DFT results

HSE06 hybrid DFT predicts that a Cl substitutional on O neighboring a Ga substitutional on Al (Cl_O–Ga_Al) in alpha-Al2O3 (charge 0, spin 1/2, about C1 symmetry, nucleus: O with 3 Al at 1.81 to 1.91 Å, 2.47 Å from the atom with the most spin) (remark: this charge is never the stable one) has an oxygen-17 hyperfine interaction tensor eigenvalue closest to zero of -14.1 MHz, an intermediate-magnitude principal value of the ¹⁷O hyperfine tensor of -14.3 MHz, a ¹⁷O A-tensor eigenvalue of largest magnitude of -23.3 MHz and a core correction A1c to the ¹⁷O Fermi-contact hyperfine coupling of 2.07 MHz. HSE06 hybrid DFT predicts that N on O's site next to a vacancy of In in InGaZnO4 (P2/m) (Ga and Zn ordered in rows, charge +1, spin 1/2, on the In site with 6 O at a mean 2.19 Å and the O site with 1 Ga and 3 In at a mean 2.15 Å, about C1 symmetry, nucleus: O with 1 N at 1.38 Å, 1 Ga at 2.11 Å and 2 In at 2.42 to 2.44 Å, 1.38 Å from the atom with the most spin) has an oxygen-17 hyperfine interaction tensor eigenvalue closest to zero of 6.62 MHz, an intermediate-magnitude principal value of the ¹⁷O hyperfine tensor of 8.79 MHz, a ¹⁷O A-tensor eigenvalue of largest magnitude of -50.9 MHz and a core correction A1c to the ¹⁷O Fermi-contact hyperfine coupling of 13.9 MHz. HSE06 hybrid DFT predicts that Si on Hf's site next to a vacancy of O in HfZrO4 (Pc) (polar orthorhombic phase, Hf and Zr in alternate (001) planes, charge -1, spin 1/2, on the O site with 2 Hf and 1 Zr at a mean 2.11 Å, about C1 symmetry, nucleus: O with 2 Zr at 2.07 to 2.12 Å and 1 Hf at 2.13 Å, 2.77 Å from the atom with the most spin) has an oxygen-17 hyperfine interaction tensor eigenvalue closest to zero of -24.2 MHz, an intermediate-magnitude principal value of the ¹⁷O hyperfine tensor of -24.4 MHz, a ¹⁷O A-tensor eigenvalue of largest magnitude of -33.1 MHz and a core correction A1c to the ¹⁷O Fermi-contact hyperfine coupling of 1.86 MHz. HSE06 hybrid DFT predicts that Cu on Zn's site next to S on O's site in wurtzite ZnO (P63mc) (charge +2, spin 1/2, about C1 symmetry, nucleus: O with 4 Zn at 1.94 to 1.98 Å, 4.84 Å from the atom with the most spin) has an oxygen-17 hyperfine interaction tensor eigenvalue closest to zero of -1.65 MHz, an intermediate-magnitude principal value of the ¹⁷O hyperfine tensor of -1.72 MHz, a ¹⁷O A-tensor eigenvalue of largest magnitude of -7.47 MHz and a core correction A1c to the ¹⁷O Fermi-contact hyperfine coupling of 1.53 MHz. HSE06 hybrid DFT gives a Nb substitutional on Zr neighboring a missing O atom (Nb_Zr–v_O) in monoclinic ZrO2 (P21/c) (charge -2, spin 1/2, on the O site with 4 Zr at a mean 2.21 Å, about C1 symmetry, nucleus: O with 2 Zr at 2.02 to 2.04 Å and 1 Nb at 2.07 Å, 2.07 Å from the atom with the most spin) an oxygen-17 hyperfine interaction tensor eigenvalue closest to zero of 2.05 MHz, an intermediate-magnitude principal value of the ¹⁷O hyperfine tensor of 4.61 MHz, a ¹⁷O A-tensor eigenvalue of largest magnitude of -12.0 MHz and a core correction A1c to the ¹⁷O Fermi-contact hyperfine coupling of 2.31 MHz. HSE06 hybrid DFT predicts that an Al substitutional on Sn neighboring a F substitutional on O (Al_Sn–F_O) in cassiterite (SnO2) (charge +1, spin 1/2, about Cs symmetry, nucleus: O with 1 Al at 2.04 Å and 2 Sn at 2.24 Å, with the most spin) has an oxygen-17 hyperfine interaction tensor eigenvalue closest to zero of 73.4 MHz, an intermediate-magnitude principal value of the ¹⁷O hyperfine tensor of 75.1 MHz, a ¹⁷O A-tensor eigenvalue of largest magnitude of -311 MHz and a core correction A1c to the ¹⁷O Fermi-contact hyperfine coupling of 111 MHz. HSE06 hybrid DFT predicts that an Al substitutional on Ti neighboring a Mg substitutional on Ti (Al_Ti–Mg_Ti) in rutile TiO2 (charge 0, spin 1/2, about C1 symmetry, nucleus: O with 1 O at 1.33 Å, 1 Al at 1.94 Å, 1 Mg at 2.29 Å and 1 Ti at 2.63 Å, 1.33 Å from the atom with the most spin) (remark: a lower, rearranged state exists) has an oxygen-17 hyperfine interaction tensor eigenvalue closest to zero of 36.0 MHz, an intermediate-magnitude principal value of the ¹⁷O hyperfine tensor of 39.1 MHz, a ¹⁷O A-tensor eigenvalue of largest magnitude of -196 MHz and a core correction A1c to the ¹⁷O Fermi-contact hyperfine coupling of 63.6 MHz. HSE06 hybrid DFT predicts that a N substitutional on O neighboring a Li interstitial defect (N_O–Li_i) in quartz (SiO2) (P3221) (charge +1, spin 1/2, about C1 symmetry, nucleus: O with 2 Si at 1.59 to 1.62 Å, 2.71 Å from the atom with the most spin) has an oxygen-17 hyperfine interaction tensor eigenvalue closest to zero of -1.02 MHz, an intermediate-magnitude principal value of the ¹⁷O hyperfine tensor of -1.29 MHz, a ¹⁷O A-tensor eigenvalue of largest magnitude of -12.2 MHz and a core correction A1c to the ¹⁷O Fermi-contact hyperfine coupling of 2.77 MHz. HSE06 hybrid DFT gives a Ca substitutional on Hf neighboring a Si substitutional on Hf (Ca_Hf–Si_Hf) in monoclinic HfO2 (P21/c) (charge -1, spin 1/2, about C1 symmetry, nucleus: O with 1 O at 2.10 Å and 3 Hf at 2.10 to 2.15 Å, 2.1 Å from the atom with the most spin) (remark: this charge is never the stable one) an oxygen-17 hyperfine interaction tensor eigenvalue closest to zero of -0.42 MHz, an intermediate-magnitude principal value of the ¹⁷O hyperfine tensor of -0.97 MHz, a ¹⁷O A-tensor eigenvalue of largest magnitude of -235 MHz and a core correction A1c to the ¹⁷O Fermi-contact hyperfine coupling of 66.7 MHz. HSE06 hybrid DFT gives a Mg substitutional on Ge (Mg_Ge) in hexagonal GeO2 (charge +2, spin 2, about C1 symmetry, nucleus: O with 2 Ge at 1.72 to 1.75 Å, 4.94 Å from the atom with the most spin) (remark: a lower, rearranged state exists; the ground state is unsure) an oxygen-17 hyperfine interaction tensor eigenvalue closest to zero of 3.15 MHz, an intermediate-magnitude principal value of the ¹⁷O hyperfine tensor of 3.18 MHz, a ¹⁷O A-tensor eigenvalue of largest magnitude of -4.60 MHz and a core correction A1c to the ¹⁷O Fermi-contact hyperfine coupling of 2.12 MHz. HSE06 hybrid DFT predicts that Zn on Hf's site in HfSiO4 (I41/amd) (charge -1, spin 1/2, about Cs symmetry, nucleus: O with 1 Si at 1.62 Å, 1 Hf at 2.16 Å and 1 Zn at 2.16 Å, 2.59 Å from the atom with the most spin) (remark: this charge is never the stable one) has an oxygen-17 hyperfine interaction tensor eigenvalue closest to zero of -7.33 MHz, an intermediate-magnitude principal value of the ¹⁷O hyperfine tensor of -7.41 MHz, a ¹⁷O A-tensor eigenvalue of largest magnitude of -18.5 MHz and a core correction A1c to the ¹⁷O Fermi-contact hyperfine coupling of 2.61 MHz. HSE06 hybrid DFT predicts that a Na substitutional on Mg neighboring a missing Mg atom (Na_Mg–v_Mg) in MgO (Fm-3m) (charge +1, spin 2, about C2v symmetry, nucleus: O with 6 Mg at 2.07 to 2.14 Å, 2.81 Å from the atom with the most spin, mean of 2 alike) has an oxygen-17 hyperfine interaction tensor eigenvalue closest to zero of 0.92 MHz, an intermediate-magnitude principal value of the ¹⁷O hyperfine tensor of 0.95 MHz, a ¹⁷O A-tensor eigenvalue of largest magnitude of -7.16 MHz and a core correction A1c to the ¹⁷O Fermi-contact hyperfine coupling of 2.22 MHz. HSE06 hybrid DFT gives an Ag substitutional on Ga (Ag_Ga) in β-Ga2O3 (C2/m) (charge +1, spin 1/2, on the Ga site with 6 O at a mean 2.00 Å, about C1 symmetry, nucleus: O with 2 Ga at 1.85 to 1.95 Å and 1 Ag at 2.15 Å, with the most spin) an oxygen-17 hyperfine interaction tensor eigenvalue closest to zero of -8.85 MHz, an intermediate-magnitude principal value of the ¹⁷O hyperfine tensor of -9.49 MHz, a ¹⁷O A-tensor eigenvalue of largest magnitude of -180 MHz and a core correction A1c to the ¹⁷O Fermi-contact hyperfine coupling of 48.8 MHz. HSE06 hybrid DFT predicts that Cr on Ti's site in tetragonal SrTiO3 (I4/mcm) (charge -1, spin 3/2, about C1 symmetry, nucleus: O with 2 Ti at 1.89 to 2.03 Å and 3 Sr at 2.71 to 2.78 Å, 4.31 Å from the atom with the most spin, mean of 2 alike) (remark: some of the distortion may be the host's own; its structure isn't quite that of the measured centre) has an oxygen-17 hyperfine interaction tensor eigenvalue closest to zero of 0.15 MHz, an intermediate-magnitude principal value of the ¹⁷O hyperfine tensor of 0.15 MHz, a ¹⁷O A-tensor eigenvalue of largest magnitude of -0.54 MHz and a core correction A1c to the ¹⁷O Fermi-contact hyperfine coupling of 0.07 MHz. HSE06 hybrid DFT predicts that a F substitutional on O neighboring a missing Y atom (F_O–v_Y) in cubic Y2O3 (Ia-3) (charge -1, spin 1/2, on the Y site with 6 O at a mean 2.28 Å, about C1 symmetry, nucleus: O with 3 Y at 2.28 to 2.40 Å, with the most spin) (remark: this charge is never the stable one) has an oxygen-17 hyperfine interaction tensor eigenvalue closest to zero of 85.0 MHz, an intermediate-magnitude principal value of the ¹⁷O hyperfine tensor of 86.0 MHz, a ¹⁷O A-tensor eigenvalue of largest magnitude of -293 MHz and a core correction A1c to the ¹⁷O Fermi-contact hyperfine coupling of 107 MHz. HSE06 hybrid DFT gives a N substitutional on O (N_O) in zircon-type ZrSiO4 (charge +3, spin 1, about C1 symmetry, nucleus: O with 1 N at 1.29 Å, 1 Si at 1.77 Å and 1 Zr at 2.71 Å, 1.29 Å from the atom with the most spin) (remark: this charge is never the stable one; a lower, rearranged state exists) an oxygen-17 hyperfine interaction tensor eigenvalue closest to zero of 9.71 MHz, an intermediate-magnitude principal value of the ¹⁷O hyperfine tensor of -21.4 MHz, a ¹⁷O A-tensor eigenvalue of largest magnitude of -42.3 MHz and a core correction A1c to the ¹⁷O Fermi-contact hyperfine coupling of 21.1 MHz.